Relaxed structures from a DFT study of these cases:
- dicarbonyl(cyclopentadienyl)(ethyl)ruthenium adsorbed on a full inhibitor layer of aniline (bound by aniline → C6H6N* + ½ H2; 4.5 per nm²) on bare TiN(100)
- the reaction RuCpEt(CO)2 → Ru(C5H5)Et(CO)* + CO* (RuCpEt(CO)2 = dicarbonyl(cyclopentadienyl)(ethyl)ruthenium) at a full inhibitor layer of aniline (bound by aniline → C6H6N* + ½ H2; 4.5 per nm²) on bare TiN(100)
- the reaction RuCpEt(CO)2 → Ru(C5H5)(CO)2* + Et* (RuCpEt(CO)2 = dicarbonyl(cyclopentadienyl)(ethyl)ruthenium) at a full inhibitor layer of aniline (bound by aniline → C6H6N* + ½ H2; 4.5 per nm²) on bare TiN(100)
- the reaction [C6H6N]* + RuCpEt(CO)2 → Et* + [C6H6N]Ru(C5H5)(CO)2 (RuCpEt(CO)2 = dicarbonyl(cyclopentadienyl)(ethyl)ruthenium) at a full inhibitor layer of aniline (bound by aniline → C6H6N* + ½ H2; 4.5 per nm²) on bare TiN(100)
- dicarbonyl(cyclopentadienyl)(ethyl)ruthenium adsorbed on a full inhibitor layer of aniline (bound by aniline → C6H6N* + ½ H2; 4.5 per nm²), less one molecule per cell, on bare TiN(100)
- the reaction RuCpEt(CO)2 → Ru(C5H5)(CO)2* + Et* (RuCpEt(CO)2 = dicarbonyl(cyclopentadienyl)(ethyl)ruthenium) at a full inhibitor layer of aniline (bound by aniline → C6H6N* + ½ H2; 4.5 per nm²), less one molecule per cell, on bare TiN(100)
- the reaction RuCpEt(CO)2 → Ru(C5H5)Et(CO)* + CO* (RuCpEt(CO)2 = dicarbonyl(cyclopentadienyl)(ethyl)ruthenium) at a full inhibitor layer of aniline (bound by aniline → C6H6N* + ½ H2; 4.5 per nm²), less one molecule per cell, on bare TiN(100)
- the reaction [C6H6N]* + RuCpEt(CO)2 → [C6H6N]Ru(C5H5)Et(CO)* + CO (RuCpEt(CO)2 = dicarbonyl(cyclopentadienyl)(ethyl)ruthenium) at a full inhibitor layer of aniline (bound by aniline → C6H6N* + ½ H2; 4.5 per nm²), less one molecule per cell, on bare TiN(100)

They can include metastable forms and reference structures, such as a clean host or a free molecule. Learned potentials proposed many of the starting structures, and made any amorphous part.

A slab (C57H58N88O2RuTi80), relaxed in r2SCAN+rVV10 with the first 80 atoms held:
286
Lattice="13.3585 0 0 0 13.3585 0 0 0 32.5" pbc="T T F"
N 0 0 6
N 6.679 0 6
Ti 4.676 0.668 6
Ti 11.355 0.668 6
N 2.672 1.336 6
N 9.351 1.336 6
Ti 0.668 2.004 6
Ti 7.347 2.004 6
N 5.343 2.672 6
N 12.023 2.672 6
Ti 3.34 3.34 6
Ti 10.019 3.34 6
N 1.336 4.008 6
N 8.015 4.008 6
Ti 6.011 4.676 6
Ti 12.691 4.676 6
N 4.008 5.343 6
N 10.687 5.343 6
Ti 2.004 6.011 6
Ti 8.683 6.011 6
N 0 6.679 6
N 6.679 6.679 6
Ti 4.676 7.347 6
Ti 11.355 7.347 6
N 2.672 8.015 6
N 9.351 8.015 6
Ti 0.668 8.683 6
Ti 7.347 8.683 6
N 5.343 9.351 6
N 12.023 9.351 6
Ti 3.34 10.019 6
Ti 10.019 10.019 6
N 1.336 10.687 6
N 8.015 10.687 6
Ti 6.011 11.355 6
Ti 12.691 11.355 6
N 4.008 12.023 6
N 10.687 12.023 6
Ti 2.004 12.691 6
Ti 8.683 12.691 6
Ti 0 0 8.112
Ti 6.679 0 8.112
N 4.676 0.668 8.112
N 11.355 0.668 8.112
Ti 2.672 1.336 8.112
Ti 9.351 1.336 8.112
N 0.668 2.004 8.112
N 7.347 2.004 8.112
Ti 5.343 2.672 8.112
Ti 12.023 2.672 8.112
N 3.34 3.34 8.112
N 10.019 3.34 8.112
Ti 1.336 4.008 8.112
Ti 8.015 4.008 8.112
N 6.011 4.676 8.112
N 12.691 4.676 8.112
Ti 4.008 5.343 8.112
Ti 10.687 5.343 8.112
N 2.004 6.011 8.112
N 8.683 6.011 8.112
Ti 0 6.679 8.112
Ti 6.679 6.679 8.112
N 4.676 7.347 8.112
N 11.355 7.347 8.112
Ti 2.672 8.015 8.112
Ti 9.351 8.015 8.112
N 0.668 8.683 8.112
N 7.347 8.683 8.112
Ti 5.343 9.351 8.112
Ti 12.023 9.351 8.112
N 3.34 10.019 8.112
N 10.019 10.019 8.112
Ti 1.336 10.687 8.112
Ti 8.015 10.687 8.112
N 6.011 11.355 8.112
N 12.691 11.355 8.112
Ti 4.008 12.023 8.112
Ti 10.687 12.023 8.112
N 2.004 12.691 8.112
N 8.683 12.691 8.112
Ti 4.7 0.651 10.222
Ti 11.379 0.65 10.222
N 2.678 1.329 10.237
N 9.357 1.329 10.237
Ti 0.671 2.003 10.231
Ti 7.35 2.003 10.23
N 5.339 2.678 10.242
N 12.018 2.677 10.241
Ti 3.312 3.355 10.222
Ti 9.991 3.354 10.221
Ti 6.056 4.687 10.229
Ti 12.735 4.686 10.229
N 4.007 5.343 10.248
N 10.687 5.343 10.248
Ti 1.961 6.004 10.221
Ti 8.64 6.005 10.221
Ti 4.7 7.33 10.222
Ti 11.379 7.331 10.221
N 2.678 8.009 10.238
N 9.357 8.009 10.237
Ti 0.67 8.682 10.231
Ti 7.349 8.682 10.231
N 5.338 9.357 10.242
N 12.017 9.357 10.242
Ti 3.311 10.034 10.223
Ti 9.991 10.034 10.223
Ti 6.056 11.365 10.229
Ti 12.735 11.365 10.23
N 4.008 12.022 10.249
N 10.687 12.022 10.249
Ti 1.961 12.684 10.221
Ti 8.641 12.683 10.221
N 6.677 0.006 10.258
N 13.356 0.006 10.259
N 1.339 4.001 10.255
N 8.018 4.002 10.254
N 6.677 6.686 10.259
N 13.356 6.686 10.259
N 1.338 10.681 10.256
N 8.017 10.68 10.256
Ti 2.664 1.342 12.224
Ti 9.343 1.342 12.225
Ti 5.353 2.662 12.224
Ti 12.032 2.663 12.224
Ti 4.001 5.345 12.238
Ti 10.681 5.345 12.238
Ti 2.662 8.02 12.226
Ti 9.343 8.021 12.223
Ti 5.351 9.342 12.225
Ti 12.031 9.342 12.225
Ti 4.002 12.025 12.24
Ti 10.679 12.024 12.239
N 4.647 0.668 12.327
N 11.325 0.668 12.326
N 0.671 2.006 12.33
N 7.352 2.007 12.327
N 3.361 3.331 12.335
N 10.041 3.332 12.332
N 6.007 4.679 12.339
N 12.684 4.679 12.34
N 2.015 6.016 12.325
N 8.695 6.017 12.325
N 4.646 7.347 12.328
N 11.325 7.348 12.326
N 0.671 8.685 12.331
N 7.349 8.683 12.332
N 3.361 10.011 12.335
N 10.039 10.01 12.338
N 6.005 11.358 12.342
N 12.685 11.358 12.342
N 2.016 12.695 12.325
N 8.695 12.694 12.325
Ti 1.368 4.003 12.534
Ti 8.051 4.004 12.534
Ti 6.649 6.67 12.525
Ti 13.329 6.669 12.52
Ti 1.371 10.681 12.534
Ti 8.046 10.679 12.535
Ti 6.653 13.347 12.518
Ti 13.33 13.347 12.524
H 2.819 1.742 14.44
H 9.58 1.77 14.424
H 9.474 8.407 14.443
H 2.927 8.469 14.444
N 6.601 0.184 14.482
N 13.262 0.175 14.49
N 1.427 4.049 14.495
N 8.126 4.041 14.494
N 6.581 6.847 14.499
N 13.267 6.86 14.49
N 1.436 10.716 14.5
N 8.096 10.721 14.502
H 5.133 4.594 14.563
H 11.823 4.598 14.61
H 5.16 11.283 14.639
H 11.843 11.259 14.609
H 0.459 0.981 14.773
H 7.17 0.983 14.757
H 1.047 4.94 14.812
H 7.735 4.924 14.82
H 7.136 7.65 14.793
H 0.468 7.663 14.772
H 1.03 11.593 14.823
H 7.709 11.61 14.816
C 2.436 2.033 15.417
C 9.169 2.033 15.397
C 2.508 8.728 15.416
C 9.128 8.718 15.427
C 5.211 5.106 15.517
C 11.887 5.145 15.547
C 11.895 11.809 15.544
C 8.46 3.24 15.554
C 1.75 3.254 15.563
C 5.955 6.3 15.596
C 12.624 6.345 15.594
C 1.773 9.922 15.563
C 8.441 9.94 15.571
C 5.199 11.861 15.558
C 12.619 13.017 15.593
C 5.936 13.061 15.587
H 3.267 0.293 16.34
H 10.007 0.287 16.307
H 3.39 7.011 16.34
H 9.993 6.993 16.35
C 2.748 1.229 16.503
C 9.475 1.215 16.476
C 2.832 7.925 16.501
C 9.475 7.93 16.513
H 4.162 3.57 16.571
H 10.838 3.642 16.647
H 10.85 10.302 16.64
C 4.685 4.513 16.656
C 11.354 4.591 16.703
H 4.099 10.409 16.677
C 11.356 11.256 16.698
C 4.626 11.354 16.717
C 12.725 0.306 16.841
C 6.032 0.385 16.817
C 12.744 6.988 16.843
H 6.575 1.322 16.854
H 13.252 1.251 16.896
C 1.418 3.641 16.881
C 8.113 3.606 16.873
C 6.097 6.893 16.869
H 13.281 7.928 16.896
C 1.405 10.282 16.88
C 8.142 10.344 16.893
H 7.587 4.541 17.034
H 0.908 4.586 17.034
H 6.652 7.822 16.952
H 0.856 11.204 17.035
H 7.638 11.293 17.051
C 2.41 1.631 17.79
C 9.115 1.592 17.764
C 2.455 8.298 17.786
C 9.175 8.352 17.803
C 8.443 2.799 17.949
C 4.853 5.1 17.905
C 11.505 5.225 17.931
C 11.486 11.898 17.924
C 4.741 12.034 17.924
C 1.75 2.847 17.964
C 5.559 6.296 17.997
C 12.199 6.432 17.987
C 1.745 9.486 17.959
C 8.517 9.569 17.976
C 12.172 13.11 17.982
C 5.45 13.233 17.963
H 9.347 0.949 18.602
H 2.658 1.005 18.637
H 2.709 7.668 18.629
H 9.46 7.742 18.652
H 4.443 4.626 18.789
H 11.089 4.779 18.827
H 11.054 11.461 18.816
H 4.287 11.638 18.822
H 12.272 0.277 18.925
H 5.543 0.424 18.893
H 8.158 3.114 18.947
H 12.32 6.951 18.932
H 5.759 9.355 18.935
H 1.484 3.181 18.961
H 5.694 6.771 18.962
H 1.431 9.795 18.951
H 8.3 9.931 18.974
C 5.599 9.209 19.993
O 8.158 12.492 20.129
H 3.5 9.88 20.267
H 7.56 8.379 20.707
C 4.409 9.489 20.698
C 7.343 11.869 20.657
C 6.559 8.708 20.935
Ru 6.05 10.867 21.512
C 5.06 12.404 21.773
O 4.427 0 21.902
C 4.617 9.171 22.08
C 5.939 8.675 22.209
H 9.15 11.163 22.64
H 3.89 9.261 22.871
H 6.407 8.367 23.131
H 8.508 9.626 23.197
C 7.098 11.286 23.345
C 8.499 10.702 23.385
H 7.138 12.361 23.521
H 6.47 10.858 24.131
H 8.963 10.863 24.366

A slab (C57H58N88O2RuTi80), relaxed in r2SCAN+rVV10 with the first 80 atoms held:
286
Lattice="13.3585 0 0 0 13.3585 0 0 0 32.5" pbc="T T F"
N 0 0 6
N 6.679 0 6
Ti 4.676 0.668 6
Ti 11.355 0.668 6
N 2.672 1.336 6
N 9.351 1.336 6
Ti 0.668 2.004 6
Ti 7.347 2.004 6
N 5.343 2.672 6
N 12.023 2.672 6
Ti 3.34 3.34 6
Ti 10.019 3.34 6
N 1.336 4.008 6
N 8.015 4.008 6
Ti 6.011 4.676 6
Ti 12.691 4.676 6
N 4.008 5.343 6
N 10.687 5.343 6
Ti 2.004 6.011 6
Ti 8.683 6.011 6
N 0 6.679 6
N 6.679 6.679 6
Ti 4.676 7.347 6
Ti 11.355 7.347 6
N 2.672 8.015 6
N 9.351 8.015 6
Ti 0.668 8.683 6
Ti 7.347 8.683 6
N 5.343 9.351 6
N 12.023 9.351 6
Ti 3.34 10.019 6
Ti 10.019 10.019 6
N 1.336 10.687 6
N 8.015 10.687 6
Ti 6.011 11.355 6
Ti 12.691 11.355 6
N 4.008 12.023 6
N 10.687 12.023 6
Ti 2.004 12.691 6
Ti 8.683 12.691 6
Ti 0 0 8.112
Ti 6.679 0 8.112
N 4.676 0.668 8.112
N 11.355 0.668 8.112
Ti 2.672 1.336 8.112
Ti 9.351 1.336 8.112
N 0.668 2.004 8.112
N 7.347 2.004 8.112
Ti 5.343 2.672 8.112
Ti 12.023 2.672 8.112
N 3.34 3.34 8.112
N 10.019 3.34 8.112
Ti 1.336 4.008 8.112
Ti 8.015 4.008 8.112
N 6.011 4.676 8.112
N 12.691 4.676 8.112
Ti 4.008 5.343 8.112
Ti 10.687 5.343 8.112
N 2.004 6.011 8.112
N 8.683 6.011 8.112
Ti 0 6.679 8.112
Ti 6.679 6.679 8.112
N 4.676 7.347 8.112
N 11.355 7.347 8.112
Ti 2.672 8.015 8.112
Ti 9.351 8.015 8.112
N 0.668 8.683 8.112
N 7.347 8.683 8.112
Ti 5.343 9.351 8.112
Ti 12.023 9.351 8.112
N 3.34 10.019 8.112
N 10.019 10.019 8.112
Ti 1.336 10.687 8.112
Ti 8.015 10.687 8.112
N 6.011 11.355 8.112
N 12.691 11.355 8.112
Ti 4.008 12.023 8.112
Ti 10.687 12.023 8.112
N 2.004 12.691 8.112
N 8.683 12.691 8.112
Ti 4.7 0.651 10.222
Ti 11.379 0.651 10.222
N 2.678 1.329 10.237
N 9.358 1.329 10.237
Ti 0.671 2.003 10.231
Ti 7.35 2.003 10.23
N 5.339 2.677 10.241
N 12.018 2.677 10.241
Ti 3.312 3.354 10.222
Ti 9.991 3.354 10.221
Ti 6.056 4.687 10.229
Ti 12.736 4.686 10.229
N 4.008 5.343 10.248
N 10.687 5.343 10.248
Ti 1.961 6.004 10.221
Ti 8.64 6.005 10.221
Ti 4.7 7.33 10.222
Ti 11.379 7.331 10.221
N 2.678 8.009 10.238
N 9.357 8.009 10.237
Ti 0.67 8.682 10.231
Ti 7.349 8.682 10.232
N 5.338 9.357 10.241
N 12.017 9.357 10.242
Ti 3.311 10.034 10.223
Ti 9.99 10.034 10.223
Ti 6.056 11.365 10.23
Ti 12.736 11.365 10.23
N 4.008 12.022 10.249
N 10.687 12.022 10.249
Ti 1.961 12.684 10.222
Ti 8.64 12.684 10.222
N 6.677 0.006 10.258
N 13.356 0.006 10.259
N 1.339 4.002 10.255
N 8.018 4.002 10.254
N 6.676 6.686 10.259
N 13.356 6.686 10.259
N 1.339 10.681 10.255
N 8.018 10.681 10.256
Ti 2.664 1.342 12.225
Ti 9.343 1.342 12.225
Ti 5.354 2.662 12.224
Ti 12.032 2.663 12.224
Ti 4.001 5.345 12.238
Ti 10.681 5.346 12.238
Ti 2.663 8.02 12.225
Ti 9.343 8.021 12.223
Ti 5.352 9.343 12.225
Ti 12.031 9.342 12.225
Ti 4.002 12.025 12.24
Ti 10.679 12.024 12.239
N 4.647 0.668 12.328
N 11.325 0.668 12.326
N 0.671 2.006 12.33
N 7.352 2.007 12.327
N 3.362 3.331 12.335
N 10.042 3.332 12.331
N 6.007 4.679 12.338
N 12.684 4.68 12.34
N 2.016 6.016 12.324
N 8.695 6.017 12.324
N 4.646 7.347 12.328
N 11.325 7.348 12.327
N 0.671 8.685 12.33
N 7.349 8.684 12.332
N 3.361 10.011 12.335
N 10.039 10.011 12.337
N 6.005 11.358 12.343
N 12.685 11.358 12.342
N 2.016 12.695 12.325
N 8.695 12.694 12.325
Ti 1.369 4.003 12.533
Ti 8.051 4.004 12.533
Ti 6.649 6.67 12.524
Ti 13.33 6.669 12.52
Ti 1.371 10.681 12.534
Ti 8.046 10.68 12.534
Ti 6.653 13.347 12.519
Ti 13.33 13.347 12.523
H 2.83 1.748 14.437
H 9.579 1.771 14.425
H 9.494 8.417 14.429
H 2.917 8.463 14.449
N 6.603 0.188 14.484
N 13.262 0.174 14.489
N 1.428 4.048 14.494
N 8.128 4.044 14.492
N 6.582 6.845 14.498
N 13.271 6.863 14.49
N 1.436 10.716 14.499
N 8.099 10.718 14.501
H 5.136 4.591 14.558
H 11.826 4.603 14.61
H 5.16 11.289 14.644
H 11.843 11.259 14.608
H 0.46 0.98 14.773
H 7.173 0.987 14.758
H 1.047 4.938 14.812
H 7.738 4.928 14.817
H 7.138 7.646 14.794
H 0.473 7.666 14.771
H 1.031 11.595 14.819
H 7.711 11.606 14.82
C 2.44 2.033 15.413
C 9.17 2.037 15.4
C 2.508 8.731 15.422
C 9.137 8.714 15.414
C 5.209 5.103 15.512
C 11.892 5.149 15.547
C 11.894 11.809 15.543
C 8.462 3.245 15.554
C 1.749 3.251 15.56
C 5.953 6.297 15.594
C 12.631 6.348 15.595
C 1.775 9.927 15.565
C 8.444 9.932 15.566
C 5.203 11.866 15.564
C 12.619 13.016 15.592
C 5.941 13.065 15.591
H 3.274 0.293 16.333
H 10.011 0.295 16.313
H 10.007 6.985 16.325
H 3.392 7.019 16.352
C 2.751 1.227 16.497
C 9.479 1.223 16.48
C 2.836 7.935 16.51
C 9.484 7.918 16.494
H 4.159 3.566 16.562
H 10.84 3.647 16.647
C 4.68 4.509 16.649
H 10.848 10.302 16.638
C 11.359 4.595 16.703
H 4.102 10.415 16.684
C 11.355 11.256 16.696
C 4.631 11.359 16.723
C 12.724 0.305 16.84
C 6.039 0.389 16.821
C 12.754 6.989 16.844
H 6.583 1.325 16.857
H 13.251 1.251 16.896
C 1.415 3.635 16.878
C 8.116 3.614 16.873
C 6.092 6.889 16.867
H 13.294 7.927 16.899
C 1.412 10.295 16.881
C 8.142 10.325 16.89
H 7.591 4.549 17.032
H 0.903 4.579 17.033
H 6.647 7.818 16.953
H 0.864 11.218 17.033
H 7.637 11.272 17.055
C 2.408 1.624 17.784
C 9.121 1.604 17.768
C 2.467 8.317 17.794
C 9.179 8.329 17.787
C 8.449 2.811 17.95
C 4.843 5.096 17.899
C 11.511 5.228 17.932
C 11.485 11.897 17.923
C 4.749 12.039 17.93
C 1.747 2.839 17.96
C 5.549 6.293 17.993
C 12.209 6.433 17.988
C 1.758 9.506 17.964
C 8.519 9.543 17.968
C 12.171 13.109 17.981
C 5.458 13.238 17.967
H 2.656 0.996 18.63
H 9.356 0.964 18.607
H 2.726 7.693 18.641
H 9.467 7.714 18.631
H 4.43 4.623 18.781
H 11.094 4.783 18.827
H 11.053 11.46 18.815
H 4.296 11.643 18.83
H 12.272 0.276 18.924
H 5.556 0.427 18.899
H 8.166 3.128 18.948
H 12.331 6.951 18.934
H 5.643 9.416 18.912
H 1.478 3.17 18.957
H 5.68 6.767 18.959
H 1.45 9.821 18.956
H 8.3 9.895 18.969
C 5.538 9.222 19.969
O 8.128 12.441 19.999
H 3.499 9.988 20.413
H 7.484 8.239 20.503
C 7.376 11.795 20.586
C 6.523 8.614 20.817
C 4.409 9.526 20.761
Ru 6.184 10.756 21.539
C 5.981 8.544 22.127
C 4.685 9.116 22.108
H 9.417 10.679 22.15
C 5.328 12.291 22.11
O 4.771 13.243 22.444
H 8.739 9.186 22.783
H 4.017 9.205 22.95
H 6.485 8.158 22.999
C 8.863 10.252 22.988
C 7.536 10.96 23.204
H 7.708 12.014 23.423
H 9.5 10.338 23.876
H 7.001 10.54 24.06

A slab (C51H52N87O2RuTi80), relaxed in r2SCAN+rVV10 with the first 80 atoms held:
273
Lattice="13.3585 0 0 0 13.3585 0 0 0 30" pbc="T T F"
N 0 0 6
N 6.679 0 6
Ti 4.676 0.668 6
Ti 11.355 0.668 6
N 2.672 1.336 6
N 9.351 1.336 6
Ti 0.668 2.004 6
Ti 7.347 2.004 6
N 5.343 2.672 6
N 12.023 2.672 6
Ti 3.34 3.34 6
Ti 10.019 3.34 6
N 1.336 4.008 6
N 8.015 4.008 6
Ti 6.011 4.676 6
Ti 12.691 4.676 6
N 4.008 5.343 6
N 10.687 5.343 6
Ti 2.004 6.011 6
Ti 8.683 6.011 6
N 0 6.679 6
N 6.679 6.679 6
Ti 4.676 7.347 6
Ti 11.355 7.347 6
N 2.672 8.015 6
N 9.351 8.015 6
Ti 0.668 8.683 6
Ti 7.347 8.683 6
N 5.343 9.351 6
N 12.023 9.351 6
Ti 3.34 10.019 6
Ti 10.019 10.019 6
N 1.336 10.687 6
N 8.015 10.687 6
Ti 6.011 11.355 6
Ti 12.691 11.355 6
N 4.008 12.023 6
N 10.687 12.023 6
Ti 2.004 12.691 6
Ti 8.683 12.691 6
Ti 0 0 8.112
Ti 6.679 0 8.112
N 4.676 0.668 8.112
N 11.355 0.668 8.112
Ti 2.672 1.336 8.112
Ti 9.351 1.336 8.112
N 0.668 2.004 8.112
N 7.347 2.004 8.112
Ti 5.343 2.672 8.112
Ti 12.023 2.672 8.112
N 3.34 3.34 8.112
N 10.019 3.34 8.112
Ti 1.336 4.008 8.112
Ti 8.015 4.008 8.112
N 6.011 4.676 8.112
N 12.691 4.676 8.112
Ti 4.008 5.343 8.112
Ti 10.687 5.343 8.112
N 2.004 6.011 8.112
N 8.683 6.011 8.112
Ti 0 6.679 8.112
Ti 6.679 6.679 8.112
N 4.676 7.347 8.112
N 11.355 7.347 8.112
Ti 2.672 8.015 8.112
Ti 9.351 8.015 8.112
N 0.668 8.683 8.112
N 7.347 8.683 8.112
Ti 5.343 9.351 8.112
Ti 12.023 9.351 8.112
N 3.34 10.019 8.112
N 10.019 10.019 8.112
Ti 1.336 10.687 8.112
Ti 8.015 10.687 8.112
N 6.011 11.355 8.112
N 12.691 11.355 8.112
Ti 4.008 12.023 8.112
Ti 10.687 12.023 8.112
N 2.004 12.691 8.112
N 8.683 12.691 8.112
N 13.351 0.006 10.238
Ti 4.697 0.648 10.203
Ti 11.342 0.673 10.246
N 2.67 1.327 10.236
N 9.353 1.33 10.244
Ti 0.659 2.03 10.221
Ti 7.365 1.996 10.232
N 5.339 2.674 10.23
Ti 10.006 3.35 10.248
Ti 3.303 3.354 10.219
Ti 6.058 4.676 10.213
Ti 12.731 4.671 10.246
N 4.009 5.346 10.24
Ti 1.954 6.01 10.225
Ti 8.646 6.005 10.228
Ti 4.713 7.343 10.218
Ti 11.394 7.331 10.237
N 2.68 8.009 10.243
N 9.361 8.008 10.248
Ti 0.674 8.698 10.223
Ti 7.349 8.693 10.239
N 5.339 9.358 10.245
N 12.013 9.35 10.238
Ti 3.319 10.031 10.218
Ti 9.985 10.032 10.221
Ti 12.719 11.338 10.21
Ti 6.047 11.357 10.24
N 4.013 12.018 10.242
N 10.683 12.025 10.245
Ti 1.983 12.664 10.224
Ti 8.642 12.683 10.233
N 6.675 0.001 10.265
N 12.015 2.678 10.252
N 1.338 4.01 10.258
N 8.023 4.001 10.262
N 10.69 5.344 10.252
N 0 6.686 10.26
N 6.682 6.685 10.251
N 1.337 10.683 10.251
N 8.014 10.683 10.261
Ti 2.659 1.334 12.216
Ti 5.332 2.659 12.196
Ti 10.687 5.349 12.245
Ti 4.016 5.353 12.217
Ti 2.675 8.031 12.229
Ti 9.358 8.024 12.24
Ti 12.031 9.357 12.224
Ti 3.993 12.019 12.23
Ti 10.693 12.014 12.243
Ti 13.347 13.343 12.233
N 4.634 0.667 12.317
Ti 9.354 1.333 12.282
N 0.675 1.98 12.326
N 7.334 2.005 12.291
Ti 12.043 2.664 12.291
N 3.35 3.336 12.34
N 5.994 4.646 12.307
N 12.694 4.679 12.343
N 2.031 6.028 12.319
N 4.662 7.346 12.304
N 0.672 8.708 12.3
N 7.355 8.695 12.332
Ti 5.34 9.333 12.261
N 3.354 10.017 12.33
N 10.039 10.005 12.344
N 12.676 11.361 12.313
N 8.685 12.683 12.314
N 11.36 0.659 12.37
N 10.025 3.344 12.357
N 8.695 6.014 12.359
N 11.36 7.349 12.378
N 5.988 11.37 12.372
N 1.996 12.683 12.36
Ti 1.389 4.001 12.504
Ti 8.027 4.003 12.492
Ti 6.673 6.683 12.475
Ti 13.355 6.702 12.525
Ti 1.345 10.693 12.543
Ti 6.626 13.357 12.516
Ti 8.037 10.692 12.555
N 6.447 6.621 14.421
N 6.65 0.402 14.476
O 9.311 1.209 14.531
H 7.173 1.271 14.521
N 7.854 3.902 14.517
N 1.39 3.993 14.501
N 0.266 6.77 14.491
H 5.741 9.198 14.507
N 1.257 10.486 14.507
N 8.125 10.839 14.512
O 12.197 2.79 14.593
H 3.925 3.156 14.619
H 10.401 4.712 14.594
H 8.319 8.181 14.606
H 10.508 12.059 14.619
H 1.09 6.206 14.695
H 0.867 9.576 14.745
H 2.446 12.881 14.691
H 12.641 0.059 14.755
H 6.932 3.573 14.796
H 0.455 4.288 14.768
H 6.801 5.739 14.785
H 11.508 8.413 14.751
H 7.977 11.814 14.765
H 11.929 10.99 14.867
C 5.11 8.522 15.096
C 5.515 7.181 15.247
H 5.214 11.634 15.195
C 11.329 11.795 15.308
C 9.928 1.121 15.514
C 11.91 2.232 15.575
C 3.427 3.199 15.58
C 2.078 3.61 15.621
C 8.566 4.267 15.632
C 9.896 4.722 15.556
C 8.395 8.675 15.569
C 8.293 10.071 15.639
C 2.15 12.451 15.641
C 13.13 7.306 15.653
C 12.025 8.174 15.678
H 3.763 10.066 15.719
C 1.52 11.193 15.656
C 12.197 12.974 15.657
C 6.356 0.004 15.756
C 4.077 9.04 15.863
C 5.58 12.224 16.03
H 10.82 11.384 16.18
C 4.902 6.423 16.262
H 13.023 12.689 16.299
H 5.217 5.397 16.409
H 11.614 5.47 16.582
H 8.441 6.823 16.617
H 7.473 1.61 16.673
H 5.143 2.544 16.669
C 4.116 2.884 16.74
C 10.596 5.113 16.685
C 8.417 7.899 16.714
H 2.875 0.75 16.768
Ru 11.193 1.119 16.824
C 3.459 8.265 16.837
C 2.38 13.147 16.814
C 6.863 0.731 16.858
C 1.461 3.64 16.894
C 7.985 4.228 16.921
H 1.218 6.31 16.894
C 0.358 6.97 16.893
C 11.532 8.665 16.878
H 10.673 9.32 16.865
H 0.654 9.707 16.947
C 1.149 10.669 16.911
C 8.315 10.658 16.922
H 0.421 3.948 16.96
H 6.954 3.902 17.021
C 3.896 6.958 17.043
H 8.235 11.737 16.999
C 5.309 11.849 17.334
H 2.663 8.683 17.436
H 4.71 10.967 17.521
H 3.442 6.342 17.813
C 10.002 5.077 17.942
C 3.503 2.955 17.987
C 2.162 3.329 18.047
C 8.688 4.629 18.046
C 8.39 8.486 17.973
C 2.018 12.613 18.046
C 13.207 7.451 18.087
C 12.107 8.306 18.092
C 8.356 9.876 18.065
C 1.402 11.364 18.082
C 6.578 0.35 18.16
C 5.795 12.586 18.41
H 12.069 12.137 18.482
H 9.463 12.783 18.618
C 11.666 13.127 18.639
C 10.294 0.11 18.69
H 0.147 1.03 18.7
C 12.43 0.964 18.739
H 10.545 5.422 18.813
C 10.198 1.531 18.85
H 9.288 2.109 18.898
C 11.512 2.052 18.885
H 4.052 2.699 18.885
H 8.401 7.87 18.864
H 6.967 0.938 18.985
H 11.771 3.097 18.963
H 1.656 3.384 19.006
H 8.192 4.611 19.011
H 0.322 7.161 19.02
H 11.696 8.682 19.022
H 8.332 10.358 19.037
H 1.115 10.92 19.03
H 2.239 13.152 18.961
H 5.569 12.283 19.425
